First-principles data

Compound, System, Method, Remark, Bader charge on C in the ground state [e], "Final-state Bader charge of C, including the core-hole charge [e]", "Number of electrons gained by the adsorbate on core-hole formation from Bader analysis, which overestimates the charge transfer", Spread of initial-state C 1s binding-energy shifts over like sites (maximum minus minimum) [eV]
"dehydrated a-SiO2 surface carrying free OH groups (1.4 per nm²) alongside strained, exposed Si atoms", "C atom (in C4H10Ga; bonded to 2 H, C and Ga; one of 2 alike) of reacted GaEt3 (split into C4H10Ga (on O) and C2H5 (on Si)), at a coverage of 0.69/nm²", r2SCAN on r2SCAN+rVV10 geometries, "one small patch, and a learned potential made the glass; the surface is metastable, as it has a lower form; other products may be lower", -0.36, -1.18, 0.11, 0.17